First-principles data

When the Mg5Pd4Sn (110) surface (P4/mmm) (film 8.8 angstroms in thickness) is calculated with BEEF-vdW (remark: doubtful: it includes the strain energy of another functional's geometry), the surface energy is 0.95 J/m2.
When the AgAl (100) surface (P4/nmm) (film 5.7 angstroms in thickness) is calculated with GGA-PBEsol, the surface energy is 1.14 J/m2.
When the LaZrSbO6 (11-20) surface (P312) (film 10.8 angstroms in thickness) is calculated with GGA-PBEsol, the surface energy is 1.18 J/m2.
When the BaRhPd2Ga4 (11-20) surface (R-3m) (film 4.2 angstroms in thickness) is calculated with MACE-MPA-0 (machine-learned potential), the surface energy is 0.81 J/m2.
We ran PET-OMat-S (machine-learned potential) on the C14 Laves phase LuRe2 (10-10) surface (film 13.8 angstroms in thickness) and found that its surface energy is 2.23 J/m2.
When the ScNbPt2Sn2 (100) surface (Pmn2_1) (film 8.8 angstroms in thickness) is calculated with PET-OMat-S+D3(BJ) (machine-learned potential), the surface energy is 1.99 J/m2.
When the In3GaAl2N6 (100) surface (C2) (film 5.0 angstroms in thickness) is calculated with HSE, the surface energy is 1.89 J/m2.
We ran DFT-LDA on the (010) surface of In2AlAs2Sb (Cm) (6.5 Å film) (remark: doubtful: it includes the strain energy of another functional's geometry) and found that its surface energy is 0.68 J/m2.
We ran HSE on the (100) surface of BaZn3Ga (I4mm) (6.7 Å film) (remark: doubtful: it includes the strain energy of another functional's geometry) and found that its surface energy is 0.73 J/m2.
We ran HSE on the TiTaCo2 (110) surface (P4/mmm) (film 4.0 angstroms in thickness) (remark: doubtful: it includes the strain energy of another functional's geometry) and found that its surface energy is 2.46 J/m2.
We ran r2SCAN+SOC on the Y3CuAl3Si2 (10-10) surface (P-62m) (film 17.8 angstroms in thickness) and found that its surface energy is 1.24 J/m2.
We ran EAM (force field) on the FeNi5 (110) surface (Pmmm) (film 8.0 angstroms in thickness) and found that its surface energy is 1.63 J/m2.
When the (11-20) surface of V2AlN (P63/mmc) (7.1 Å film) is calculated with PET-OMat-S (machine-learned potential), the surface energy is 2.30 J/m2.
When the BaRh2Zn (11-20) surface (R3m) (film 6.6 angstroms in thickness) is calculated with PET-OMat-S (machine-learned potential), the surface energy is 1.00 J/m2.
When the (10-10) surface of CoAlF6 (R-3) (7.2 Å film) is calculated with PET-OMat-S (machine-learned potential), the surface energy is 0.52 J/m2.
When the InAl2As2Sb (100) surface (I-4m2) (film 8.5 angstroms in thickness) is calculated with GGA-PBEsol, the surface energy is 0.63 J/m2.